Calculated properties

Calculations on an interstitial molybdenum atom in rhombohedral bismuth(III) selenide (space group R-3m) (under the most favourable growth conditions for the dopant, Δμ_Mo = -0.8 eV relative to the elemental phase) with r2SCAN+rVV10 with HSE06 band edges (remark: a lower state may be missing; an unsure finite-size correction; not checked against measurements) yield a formation energy E_f of the defect with charge +6 for a Fermi level at the top of the valence band of 0.47 eV.

Calculations on an O atom (bonded to 1 Si at 1.60 Å and 1 P at 1.60 Å with an angle of 148°; bonded to the added P; 3.0 Å into the amorphous SiO2 from the interface) at a Si dangling bond (backed by three O) with P in place of the Si (charge 0; 4.3 Å into the amorphous SiO2 from the interface) in a stack of SiO2/Si0.75Ge0.25(110) strained to Si with PBEsol ΔSCF on HSE06 geometries (remark: atoms' shifts narrowly missed their lab check; one small model of the interface) yield an EB(O 1s, with defect) − EB(O 1s, same atom without defect) of 0.02 eV, an initial-state contribution to the O 1s core-level shift relative to the same atom without the defect of 0.23 eV and a final-state contribution to the O 1s core-level shift relative to the same atom without the defect of -0.21 eV.

Calculations on an O vacancy near the interface of amorphous HfO2 on amorphous Al2O3 (1.9 Å into the amorphous Al2O3 from interface 1, at a site bonded to 3 Al) with HISS (remark: one site in one model; shallow levels aren't counted; a lower structure may be missing) yield a stable charge state q at EF = EV (amorphous HfO2) of 2 e and a stable charge state at the CBM of amorphous HfO2 of 0.00 e.

Calculations on gaseous mmp (name: 1-methoxy-2-methyl-2-propoxyl radical) with binary-encounter-Bethe (BEB) theory on G0W0 levels//ωB97X-D3(BJ) (remark: this method missed its lab check) yield a peak electron-impact total ionization cross section (TICS) of 17.3 Å².

Calculations on an O atom (bonded to 2 In and 2 Ga; 3.06 Å from the defect) at interstitial H (charge -1; as a hydroxyl; nearest metals Zn at 2.2 Å, In at 2.4 Å, In at 2.6 Å, In at 2.8 Å and Ga at 3.3 Å) in non-crystalline In–Ga–Zn oxide with [In]:[Ga]:[Zn] = 2:3:1 with r²SCAN (remark: not checked against measurements; a learned potential made the glass; metals trap two of the electrons, and in HSE06 such forms are almost never as stable as charge +1; without the cell's charged background, about 0.2 eV higher per unit of positive charge; with the core hole its sign may differ) yield an O 1s binding energy shift in the initial-state approximation, relative to the O mean in the pristine film of 0.10 eV and a ΔEB(O 1s, initial state) with respect to the same site in the defect-free cell of 0.12 eV.

Calculations on a Si vacancy with added 4 H near the interface of HfO2/SiO2 on Si(001) (3.0 Å into the silicon from its upper (001) interface with SiO2 (interface 1)) with r²SCAN (remark: one site in one model; shallow levels aren't counted) yield a stable defect charge state q from VBM to CBM of Si of 0.00 e.

Calculations on an added O atom (bonded to 1 H at 0.96 Å and 2 Al at 1.84 to 1.98 Å; 0.7 Å into the amorphous Al2O3 from the interface) at an As dangling bond (backed by one Al, one Ga and one In) with added OH (charge -2; 0.1 Å into the In0.5Ga0.5As from the interface) in a stack of Al2O3 on As-terminated In0.5Ga0.5As(001) with PBEsol ΔSCF on HSE06 geometries (remark: atoms' shifts narrowly missed their lab check; one small model of the interface; the alloy is an ordered stand-in; the passivant doesn't stay bonded at the defect; the defect has rebonded away from its first site) yield a ΔEB(O 1s) referenced to the average line position inside the a-Al2O3 layer without the defect of -0.53 eV, an O 1s binding energy shift due to initial-state effects, relative to the line averaged over the interior of the amorphous Al2O3 before the defect is introduced of -0.39 eV and an O 1s final-state shift, referenced to the mean peak position in the interior of the pristine amorphous Al2O3 of -0.14 eV.

Calculations on the reaction Ga-O + H2S → Ga-SH + H-O of one molecule with one Ga-O bond in a-Ga2O3 (one typical site with d(Ga–O) = 2.01 Å, CN(attacked Ga) = 6 O, CN(leaving O) = 3 Ga, ∠Ga–O–Ga = 107° and 131° to this bond, evaluated in the reactant complex) with r2SCAN+rVV10 (remark: a learned potential made the glass; other bonds change too) yield a Bader charge on Ga at the site of attack of 1.94 e, a net atomic charge of the leaving O from Bader analysis of -1.27 e, a Bader charge q of the S from the incoming molecule of -0.05 e and a q_Bader(transferred H) of -0.01 e.

Calculations on one carbon atom introduced into the amorphous W36Si14N50 structure (one amorphous cell, bottleneck saddle of the minimum-barrier percolation path, N 1.29 Å, W 2.18 Å, W 2.28 Å nearby, zero-point energy excluded) with PBEsol on rescaled r2SCAN geometries (remark: not checked against measurements; the glass itself settled at a saddle, which makes this unsure; for H in metallic glasses such barriers are mostly above the measured ones; a learned potential made the glass) yield an activation energy of permeation per atom, from diamond of 2.92 eV.

With DD-PBE0 on HSE06 geometries, we obtain for a defect pair of tantalum replacing hafnium and strontium replacing hafnium in monoclinic hafnia (space group P21/c) (charge 0, spin 1/2, about C1 symmetry, nucleus: Hf with 7 O at 2.02 to 2.46 Å, 2.03 Å from the atom with the most spin) a site spin magnetisation (Voronoi-cell integration) of -0.015 electrons.

With ωB97M-V/SMD//B3LYP-D4, we obtain for the first transition state of the Si-N bond-breaking wet-etch reaction between aqueous H3PO4 and Si(NH2)2(OH)-NHSiH3 (SiN_x cluster model) (2 further explicit waters, etchant at 1 mol/L, associative path; at this point: Si-O forms and H transfer) a Wiberg bond index of the Si–N bond to the leaving group of 0.86, an IAO partial charge of the central Si of 1.81 e, a partial charge on the leaving nitrogen from intrinsic atomic orbital analysis of -1.17 e and a Wiberg bond index of the forming Si–O bond of 0.15.

Calculations on the conversion of Al(OH)2(OAlCl2(H2O))(H2O) into AlCl2(OH)(H2O) and Al(OH)3(H2O) by reaction with H2O in water (undissociated species, c = 1 mol/L, pure H2O as implicit solvent only) with r2SCAN-D4/SMD//B3LYP-D4 (remark: checked against only a few measurements) yield a ΔG of reaction (25 °C) of 43.0 kJ/mol.

With HISS, we obtain for Si on Hf's site near the interface of Hf0.5Zr0.5O2/SiO2 on Si(001) (0.7 Å into the amorphous Hf0.5Zr0.5O2 from interface 2, the first interface of SiO2 with Hf0.5Zr0.5O2, at a site bonded to 6 O, Fermi level at the VBM of Si, against Si and hcp Hf) (remark: one site in one model; not converged with the cell's size; a hybrid's energy for a metal is a doubtful reference; not checked against measurements) an E^f (q = 0) of 2.50 eV.

Calculations on a Cl atom (in Cl3Si; bonded to Si, and to Zr of the surface; Cl-Si 2.13 Å, Cl-surface Zr 3.11 Å) of the adsorbed product of the step SiCl3* → SiCl2* + Cl* (earlier: Si2Cl6 dissociates at its bond to SiCl3; SiCl3 = trichlorosilyl) on bare monoclinic ZrO2(-111) (coverage 0.75 per nm²) with r2SCAN+rVV10 (remark: the product may have lower forms) yield a z coordinate relative to the highest non-hydrogen atom of the slab without adsorbate of 2.1 Å.

Calculations on Al_ad on free-standing puckered single-layer SnSe with r2SCAN+rVV10 with spin–orbit coupling (remark: such values missed their lab check) yield an E(1+/2+) - E_VBM of -0.27 eV, an E_CBM - E(1+/2+) of 1.57 eV, an ε(+2/+1) − E_vac of -4.92 eV, an E(1-/1+) - E_VBM of 1.07 eV, an E_CBM - E(1-/1+) of 0.23 eV and an ε(+1/-1) − E_vac of -3.57 eV.

Calculations on interstitial Nb in ZrSi2 (space group Cmcm) with RPBE on r2SCAN geometries (remark: not checked against measurements) yield a solution energy of Nb relative to bulk Nb of 2.41 eV.

With DD-PBE0 on HSE06 geometries, we obtain for a defect pair of a vacant aluminum site and zinc replacing aluminum in wurtzite aluminum nitride (space group P63mc) (charge -1, spin 3/2, about Cs symmetry, nucleus: N with 3 Al at 1.86 to 1.89 Å, 3.49 Å from the atom with the most spin, mean of 2 alike) an isotropic hyperfine parameter A_iso of ¹⁴N of 9.78 MHz, a ¹⁴N dipolar HFCC A_dip (A∥ = A_iso + 2A_dip) of 11.6 MHz, a ¹⁴N quadrupole coupling constant e²qQ/h of 5.09 MHz and a site spin magnetisation (Voronoi-cell integration) of 0.761 electrons.

With PBEsol, we obtain for BeTe (beryllium telluride) (space group F-43m) ((111)[11-2] shear loading, all other σij = 0) a shear force per unit deformed area at 42% shear strain of 6.18 GPa, a shear force per unit deformed area at 45.5% shear strain of 6.24 GPa, a shear force per unit deformed area at 49% shear strain of 6.26 GPa, a shear force per unit deformed area at 52.5% shear strain of 6.27 GPa and a shear force per unit deformed area at 56% shear strain of 6.21 GPa.

Calculations on the gas-phase reaction HfCl(OMe)3 → Hf(OMe)3 + Cl with a collision-limit estimate on PBE0-D3(BJ) (remark: not checked against measurements) yield a maximum possible log10 k∞ at 200 °C, k∞ in s⁻¹ of -38.7, a maximum possible log10 k∞ at 300 °C, k∞ in s⁻¹ of -28.8 and a maximum possible log10 k∞ at 400 °C, k∞ in s⁻¹ of -21.9.

Calculations on [Cu(C8H4O4)(H2O)2]- in aqueous media (T-shaped, singlet, ligand bound by 1 carboxyl O; ligand, in any protonation state: phthalate) with ωB97M-V/SMD//B3LYP-D4 with 12 explicit outer waters yield a total IAO charge of the explicit outer hydration shell of -0.30 e.

Calculations on an H atom (neighbours In at 1.76 Å (which has 5 O), In at 2.43 Å (6 O); nearest O at 2.41 and 2.65 Å) at an O vacancy holding one H (charge -1; as H on metal; the missing O was bonded to 2 In and 1 Ga; nearest metals In at 1.6 Å, Ga at 1.8 Å, In at 2.2 Å, In at 3.5 Å and In at 3.5 Å) in amorphous In-Ga oxide (In:Ga = 2:1) with r²SCAN (remark: such values missed their lab check, which had only other elements; a learned potential made the glass; it may ionize in a larger cell; metals trap two of the electrons, and in HSE06 such forms are almost never as stable as charge +1) yield a nuclear quadrupole coupling constant C_Q of ²H of 0.048 MHz and an electric-field-gradient (EFG) asymmetry η of 0.12.

Calculations on one Ne atom in amorphous InGaZnO4 (at one cell's bottleneck, in a ring of 1 Ga, 1 In, 2 Zn and 4 O atoms, centred 1.48 Å from the nearest atom of the undisturbed glass, closest contact Ne to O 2.21 Å) with r2SCAN+rVV10 (remark: not checked against measurements; a learned potential made the glass; bonds of the glass change) yield an Ea for permeation (highest transition state on the easiest route through the glass vs. the free gas) of 2.39 eV, a diffusion barrier (highest point on the lowest-barrier path through the glass, relative to the lowest-energy site) of 2.38 eV and a change in the permeation barrier due to zero-point motion of 0.04 eV.

With HSE06, we obtain for a defect pair of titanium replacing silicon and oxygen replacing carbon in 4H-silicon carbide (4H polytype, charge -1, spin 1/2, on the hexagonal site of C and the quasi-cubic site of Si, about Cs symmetry, nucleus: C with 3 Si at 1.84 to 1.86 Å and 1 Ti at 2.30 Å, 2.3 Å from the atom with the most spin) a ¹³C Fermi contact term a of -11.6 MHz, an anisotropic ¹³C HFC A_aniso (A∥ = A_iso + 2A_aniso) of -0.58 MHz, a site spin magnetisation (Voronoi-cell integration) of 0.007 electrons, an atomic s spin population ρs (PAW sphere) of -0.002 electrons and an atomic p spin population ρp (PAW sphere) of -0.005 electrons.

With PBEsol on r2SCAN+rVV10 geometries, we obtain for the short-circuited Au/PbZr0.5Ti0.5O3/Au heterostructure (tetragonal P4mm film, all layers (001)-oriented) (16 cation planes thick, ending in (Zr,Ti)O2 below and PbO above, ordered alloy, fcc Au strained to fit the film, abrupt single-domain model, at the bottom electrode) (remark: the same calculation in r2SCAN+rVV10 missed its lab check; sensitive to the k-mesh; includes any change in the interface's bonding) a ΔφBn on switching P from pointing toward the electrode to pointing away from it of 1.18 eV.

Calculations on an O atom (bonded to 4 In; 3.10 Å from the defect) at interstitial H (charge -1; as H on metal; nearest metals In at 1.7 Å, In at 2.0 Å, In at 3.1 Å, In at 3.5 Å and Ga at 3.7 Å) in non-crystalline In–Ga–Zn oxide with [In]:[Ga]:[Zn] = 10:1:1 with LAK on r2SCAN geometries (remark: such values missed their lab check; a learned potential made the glass; usually not the lowest form at this charge; the sign means little, as η is near 1) yield a ¹⁷O C_Q of 1.13 MHz.

Calculations on extra O atom at an interstitial site near the amorphous HfO2/amorphous InGaZnO4 interface (1.1 Å into the amorphous HfO2 from interface 2, bonded to 1 Hf + 1 O + 1 Zn at charge +2, bonded to 3 Hf at charge -2) with HSE06 (remark: one site in one model; its depth differs with its charge) yield a total spin moment in charge state +2 of 0.00 μB, a nearest-neighbor distance of the O atom, to O, charge state +2 of 1.436 Å and an IAO-based partial atomic charge on O at total charge +2 of -0.55 e.

With PBEsol + Landauer transport, we obtain for the (32-53) twinning boundary in the WC-type phase of TaN (remark: the same calculation in r2SCAN missed its lab check on pure metals' clean boundaries; a lower structure may exist; sensitive to the cell, as the crystal has few channels) an area-normalized resistance of 43.2 fΩ m², an average electron reflection coefficient of 64.7 % and an area-normalised Landauer conductance, G/A of 0.01499 ×10¹⁵ S/m².

With r2SCAN-D4//ωB97X-D3(BJ), we obtain for the gas-phase dissociation Hf(SiH3)(NMe2)3 → Hf(NMe2)3 + SiH3 (remark: not checked against measurements) a bond dissociation energy (BDE) at 0 K of 2.94 eV.

With r²SCAN, we obtain for an O atom (bonded to 2 In and 2 Zn; 3.14 Å from the defect) at an O vacancy holding one H (charge +1; as H on metal; the missing O was bonded to 3 In and 1 Zn; nearest metals In at 2.0 Å, In at 2.3 Å, Zn at 2.6 Å, In at 2.7 Å and In at 3.6 Å) in amorphous In-Zn oxide (In:Zn = 1:3) (remark: such values missed their lab check; a learned potential made the glass) a ¹⁷O C_Q of 2.74 MHz and an electric-field-gradient (EFG) asymmetry η of 0.35.

With DD-PBE0 on HSE06 geometries, we obtain for a defect pair of scandium replacing magnesium and gallium replacing magnesium in MgO (magnesium oxide) (space group Fm-3m) (charge -1, spin 1/2, about C2v symmetry, nucleus: Mg with 6 O at 2.09 to 2.16 Å, 2.88 Å from the atom with the most spin, mean of 4 alike) a magnesium-25 quadrupole coupling constant eQV_zz/h of 2.67 MHz and a site spin magnetisation (Voronoi-cell integration) of 0.021 electrons.

Calculations on Si-Si bond cleavage in SiH(SiH3)2-SiH3 (a cluster model of silicon) by HF2⁻ in aqueous solution (with 2 extra explicit water molecules and 1 M etchant, via an associative route other than the lowest route identified) with r2SCAN-D4/SMD//B3LYP-D4 (remark: this method missed its lab check) yield a ΔG‡(25 °C, largest rise from reactants or any earlier minimum) of 111.0 kJ/mol.

Calculations on N2H4(ads) → 2 NH2(ads) on Rh(211) with 5.6 preadsorbed Cl atoms per nm² (supercell area of 1.07 nm²) with optB88-vdW//rev-vdW-DF2 (remark: the same calculation in rev-vdW-DF2 missed its lab check on clean surfaces' barriers) yield an activation energy (Ea) relative to the adsorbed reactant state of 0.78 eV, an Ea,rev (from separately adsorbed products) of 1.57 eV and a change in apparent activation energy relative to the clean surface, both measured from the gas phase of 0.30 eV.